Simulation summary

compound; symmetry; functional; remark; E_form [eV per atom]
intermetallic LaPtAuGa2; P4/nmm, #129; DFT-HSE06; doubtful: it includes the strain energy of another functional's geometry; -0.96
As2S2Se; Immm, #71; MS-B86bl; -; 0.08
intermetallic Hf4Ru5Zn; P4/mmm, #123; r²SCAN+SOC; -; -0.71
SrMnSi (strontium manganese silicide); P4/nmm, #129; DFT-PBEsol; -; -0.31